We ran GGA-PBEsol on a neutral cobalt vacancy defect in PtCo2 (I4/mmm) (Pt-rich environment, 27 atoms per supercell) and found that its defect formation energy is 1.70 eV. We ran LDA on a neutral gallium vacancy defect in Al3GaN2As2 (Pm) (pure-element reservoirs, 32-atom supercell) (remark: doubtful: it includes the strain energy of another functional's geometry) and found that its defect formation energy is 2.54 eV. When a neutral arsenic vacancy defect (site 1 of 2) in La6GeAs3S2 (P-1) (pure-element reservoirs, 36-atom supercell) is calculated with HSE06 (remark: doubtful: it includes the strain energy of another functional's geometry), the defect formation energy is 3.80 eV. When a neutral gold vacancy defect (next to 3 In and 6 Mg) in InAuMg (P-62m) (pure-element reservoirs, 27-atom supercell) is calculated with optB88-vdW (remark: doubtful: it includes the strain energy of another functional's geometry), the defect formation energy is 1.19 eV. We ran GGA-PBEsol on neutral rubidium on the cesium site (site 2 of 2) in InRbCs2I4 (P2/m) (pure-element reservoirs, 32-atom supercell) and found that its defect formation energy is 0.10 eV. We ran r²SCAN on a neutral P vacancy (3-fold site) in TaRhP (P31m) (27-atom cell, from the pure elements) and found that its defect formation energy is 3.67 eV. We ran r2SCAN+rVV10+SOC on a neutral Ta-on-Pd antisite (site 4 of 4) in Y2TaPd9 (P4/mmm) (24-atom cell, from the pure elements) (remark: doubtful: it includes the strain energy of another functional's geometry) and found that its defect formation energy is 2.31 eV. We ran r²SCAN on a neutral carbon interstitial in ZnCu4Ca2Ge3 (P-4m2) (pure-element reservoirs, 30-atom supercell) and found that its defect formation energy is 3.04 eV. We ran HSE06 on a neutral nitrogen vacancy defect (site 2 of 2) in Ga4Zr8CN3 (P-3m1) (pure-element reservoirs, 48-atom supercell) (remark: doubtful: it includes the strain energy of another functional's geometry) and found that its defect formation energy is 4.55 eV. When neutral arsenic on the copper site in Cu2UAs2 (P-3m1) (pure-element reservoirs, 30-atom supercell) is calculated with HSE06 (remark: doubtful: it includes the strain energy of another functional's geometry), the defect formation energy is 1.84 eV. When neutral selenium on the mercury site (site 4 of 5) in Hg5CdSeTe5 (P1) (pure-element reservoirs, 24-atom supercell) is calculated with GGA-PBEsol, the defect formation energy is 1.52 eV. We ran r²SCAN on a neutral In-on-Al antisite (site 5 of 5) in In3Al5N7P (P3m1) (48-atom cell, from the pure elements) and found that its defect formation energy is 1.85 eV. When a neutral germanium vacancy defect in Al4AgLaGe2 (R-3m) (pure-element reservoirs, 32-atom supercell) is calculated with GGA-PBEsol, the defect formation energy is 1.84 eV. We ran GGA-PBEsol on neutral zinc on the chromium site in Cr4ZnMnS8 (F-43m) (pure-element reservoirs, 28-atom supercell) and found that its defect formation energy is 1.03 eV. We ran PET-OMat-S+D3(BJ) (machine-learned potential) on a neutral hydrogen vacancy defect in RhSrKH6 (F-43m) (pure-element reservoirs, 36-atom supercell) and found that its defect formation energy is 1.50 eV. We ran MS0 on neutral tantalum on the tungsten site (8-fold site) in MoW2Ta (P4mm) (pure-element reservoirs, 32-atom supercell) (remark: doubtful: it includes the strain energy of another functional's geometry) and found that its defect formation energy is -0.27 eV. When a neutral hydrogen interstitial in TiBaN2 (P4/nmm) (pure-element reservoirs, 32-atom supercell) is calculated with optB88-vdW (remark: doubtful: it includes the strain energy of another functional's geometry), the defect formation energy is 0.77 eV. We ran r2SCAN+D4 on a neutral Cl vacancy in Li2HOCl (P4mm) (40-atom cell, from the pure elements) (remark: doubtful: it includes the strain energy of another functional's geometry) and found that its defect formation energy is 5.11 eV. When a neutral tantalum vacancy defect in Ru6WTa (P4/mmm) (pure-element reservoirs, 32-atom supercell) is calculated with r2SCAN+rVV10 (remark: doubtful: it includes the strain energy of another functional's geometry), the defect formation energy is 5.00 eV. We ran r2SCAN+rVV10 on neutral niobium on the cobalt site in AgCo4Nb (F-43m) (pure-element reservoirs, 24-atom supercell) and found that its defect formation energy is 0.92 eV. When a neutral scandium vacancy defect in Ru2ScP2 (I4/mmm) (pure-element reservoirs, 25-atom supercell) is calculated with r2SCAN+SOC (remark: doubtful: it includes the strain energy of another functional's geometry), the defect formation energy is 3.06 eV. When neutral gallium on the titanium site (14-fold site) in GaTi4C2 (Cmcm) (pure-element reservoirs, 42-atom supercell) is calculated with GGA-PBEsol, the defect formation energy is 1.74 eV. We ran OFR2 on a neutral H interstitial in NiSn2 (Fm-3m) (24-atom cell, Sn-rich) (remark: doubtful: it includes the strain energy of another functional's geometry) and found that its defect formation energy is 0.96 eV. We ran mBEEF on a neutral Mg vacancy in MgCd2ZnSe4 (P-42m) (32-atom cell, from the pure elements) (remark: doubtful: it includes the strain energy of another functional's geometry) and found that its defect formation energy is 5.25 eV.